## NiPdTe(2 1 0) slab (Pnma, no. 62), nonmagnetic calculation
r²SCAN results
surface energy: 0.60 J/m2

## La$_{2}$MgAl$_{7}$(1 1 0) slab (P-4m2, no. 115)
r²SCAN+rVV10 results
surface energy: 1.06 J/m2

## KSrTa$_{2}$O$_{6}$(1 0 2) slab (P4/mmm, no. 123)
GGA-PBEsol results
surface energy: 1.32 J/m2

## Sc$_{12}$Co$_{6}$Te(3 2 1) slab (Im-3, no. 204)
r²SCAN results
surface energy: 1.38 J/m2

## Nb$_{2}$Pd$_{3}$Se$_{8}$(0 1 0) slab (Pbam, no. 55)
r²SCAN+rVV10 results
surface energy: 0.42 J/m2

## NaGaTe2 (I4/mcm, no. 140), (110) face
r²SCAN results
surface energy: 0.17 J/m2

## CaBe$_{2}$P$_{2}$(10-11) slab (P-3m1, no. 164)
r²SCAN results
surface energy: 0.53 J/m2

## Sc$_{2}$MoO$_{6}$(10-10) slab (P321, no. 150)
r²SCAN+rVV10 results
surface energy: 1.30 J/m2

## y-Y$_{2}$Si$_{2}$O$_{7}$(1 0 1) slab
r²SCAN+rVV10 results
surface energy: 1.25 J/m2

## Mg$_{3}$ZnS$_{4}$(1 2 0) slab (Pmn2$_{1}$, no. 31)
r²SCAN results
surface energy: 0.58 J/m2

## CuNiMnO$_{4}$(0 0 1) slab (P4$_{1}$22, no. 91)
r²SCAN+U results
remark: may be polar
surface energy: 1.21 J/m2

## BeGeAsP(1 1 0) slab (Cc, no. 9)
r²SCAN+rVV10 results
surface energy: 1.21 J/m2